First-principles data

Formula	Case	Theory	Remark	Q_Bader of Ru (ground state) [e]	q_Bader(Ru) with the core hole (hole charge included) [e]
bare (0001)-oriented ruthenium surface	surface Ru atom (bonded to H and 9 Ru, and to C of the adsorbate; 0.1 Å above the adsorbate-free surface's top heavy atom) beside the adsorbed product of the step NMe2* → MeN=CH2* + H* (earlier: NMe2 is adsorbed alone), surface coverage 0.99 nm⁻²	r2SCAN on r2SCAN+rVV10 geometries	the product may have lower forms	0.16	-0.17